Calculated properties

tetragonal Ba3In2O6 (I4/mmm), +1% biaxial strain in the (110) plane by r2SCAN meta-GGA -> lowest zone-center optical phonon frequency (negative if imaginary) 56.05 cm^-1, mean electronic dielectric constant ε∞ 4.233, direction-averaged n(0) 2.057
tetragonal Ta4Nb2Mo3W3 (I4/mmm) by HSEsol -> calculated energy band gap 0.00 eV
tetragonal Hf2ZrAg (P4/mmm) by WC -> density of states within about 0.2 eV of the Fermi energy 0.779 states/eV per atom, mean Fermi speed 3.059 10⁵ m/s
tetragonal MoNiSi2 (P4/nmm) by OFR2 -> density of states within about 0.2 eV of the Fermi energy 0.233 states/eV per atom
tetragonal TaMo5Ir2 (P-4m2) by vdW-DF (remark: doubtful: it includes the strain energy of another functional's geometry) -> enthalpy of formation -0.15 eV atom⁻¹
trigonal Ga4In2PSb5 (P3m1), +2.4% biaxial strain in the (11-20) plane by BEEF-vdW -> lowest zone-center optical phonon frequency (negative if imaginary) 26.05 cm^-1
YGaO3 (R32) by r²SCAN+D3(BJ)-ATM -> cell volume per atom 12.0 A^3/atom
trigonal NbWSSe3 (P3m1), +0.8% biaxial strain in the (0001) plane by r²SCAN+rVV10 -> density of states within about 0.2 eV of the Fermi energy 0.510 states/eV per atom
cubic LiVCoAl (F-43m), -1.2% biaxial strain in the (001) plane by r2SCAN meta-GGA -> cell volume per atom 11.5 A^3/atom
tetragonal Ca2Zn3S4Se (I-4m2) by vdW-DF2 -> enthalpy of formation -1.36 eV atom⁻¹
rhombohedral SbInO3 (R3c) by DFT-LDA (remark: doubtful: it includes the strain energy of another functional's geometry) -> enthalpy of formation -1.71 eV atom⁻¹
cubic MgAuIn (F-43m), on the lattice of MgPtIn by r2SCAN meta-GGA -> density of states within about 0.2 eV of the Fermi energy 0.361 states/eV per atom, mean Fermi speed 11.56 10⁵ m/s
tetragonal ZrMoN (P4/nmm), +1% uniaxial strain along [110], other dimensions held by DFT (PBEsol) -> λe-ph 0.475, conduction-electron mean free path at 300 K 7.278 nm
orthorhombic AcBr2I (Cmcm), +1% uniaxial strain along [010] by DFT (PBEsol) -> static dielectric constant ε0 10.3
trigonal In2NAs (P3m1) by rSCAN -> density of states within about 0.2 eV of the Fermi energy 0.160 states/eV per atom, mean Fermi speed 3.747 10⁵ m/s
orthorhombic Mo2PtNi (Cmmm) by PBEsol+SOC -> density of states within about 0.2 eV of the Fermi energy 0.889 states/eV per atom